DFT results

Calculations on CaCl2-type CaBr$_{2}$ (Pnnm, no. 58) with GW (G0W0@LDA) yield a calculated band gap of 6.81 eV.

Calculations on ordered ScSbSe$_{1.5}$Te$_{1.5}$ (Cm, no. 8) (pressure: 4.5 GPa) with PBE+D3(BJ) yield a lattice constant a of 18.86 Å, a lattice constant b of 3.939 Å, a lattice constant c of 6.813 Å, a density of 6.300 g/cm³, a mean distance to the nearest neighbour of 2.731 Å and a mean distance from the Sc site to its 6 nearest neighbours of 2.807 Å.